the reaction Si(CH3)(OC(CF3)(CHC(CF3)(O)))* → hfac* + SiCH3* on Ru(0001), hfac: hexafluoroacetylacetonate by optB88-vdW//rev-vdW-DF2 (remark: the same calculation in rev-vdW-DF2 missed its lab check) => activation barrier relative to the adsorbed reactant 0.29 eV
MoO2Br2* → MoOBr2* + O* on Mo(110) with 8.0 × 10¹⁴ O atoms/cm² present beforehand, 1.12 nm² cell by RPBE//rev-vdW-DF2 (remark: the layer rearranges into a higher form than its reference, and a lower one may exist; it may split as it lands; the barrier may be far too high, as the path may not begin at the reactant's lowest pose; the saddle has no imaginary mode on a rigid slab) => activation barrier relative to the adsorbed reactant 0.48 eV
reaction Rh(cod)(Cp)* → Rh(cyclo[CH2CH2CHCHCH2CHCHCH])(Cp)* + H* on Rh(211), cod: 1,5-cyclooctadiene by rev-vdW-DF2 (remark: this method missed its lab check) => activation barrier relative to the adsorbed reactant 0.43 eV, E_TS relative to the gas-phase reactant -2.74 eV